{"formula": "cobalt silicide (Co3Si)", "sg": "Pm-3m", "case": "+0.75% biaxial strain parallel to (111)", "xc": "HSE06", "remark": "without LO-TO splitting", "highest Γ-point phonon frequency [cm⁻¹]": 308}
{"formula": "sodium barium phosphide (Na4BaP2)", "sg": "R-3m", "case": "in the Na4RaP2 lattice", "xc": "PBEsol", "remark": "without LO-TO splitting", "highest Γ-point phonon frequency [cm⁻¹]": 238}